Calculated properties

PET-OMAD-S (machine-learned potential) predicts that ordered Hf0.5Ti0.5Si2 (Amm2, #38) has a volume of 14.9 Å³ per atom.